First-principles data

4H-SiC (space group P63mc), interstitial F next to interstitial O, 4H polytype, charge 0, spin 1/2, about Cs symmetry, nucleus: C with 4 Si at 1.89 to 1.91 Å, 2.79 Å from the atom with the most spin / r2SCAN on HSE06 geometries (remark: this charge is never the stable one; in a test radical the isotropic part was over 25% off the all-electron value) / ¹³C Fermi contact term a: 68.7 MHz / anisotropic ¹³C HFC A_aniso (A∥ = A_iso + 2A_aniso): 8.78 MHz
diamond (C), substitutional fluorine (F_C), charge -1, spin 1, about C3v symmetry, nucleus: C with 4 C at 1.46 to 1.55 Å, 1.46 Å from the atom with the most spin, mean of 3 alike / DD-PBE0 on HSE06 geometries / ¹³C Fermi contact term a: -10.5 MHz / anisotropic ¹³C HFC A_aniso (A∥ = A_iso + 2A_aniso): 0.55 MHz / spin density integrated over the atom's Voronoi cell: -0.005 electrons